Simulation summary

## Ta3Cr3N in Fd-3m
DFT-r2SCAN results
heat of formation: -0.4 eV/atom

## PuCe3O4Cl4 in P4mm, #99
r²SCAN+U results
nearest-neighbour Pu–O distance: 2.35 Å
nearest-neighbour Ce–O distance: 2.36 Å
nearest-neighbour Pu–Cl distance: 3.10 Å
nearest-neighbour Ce–Cl distance: 3.15 Å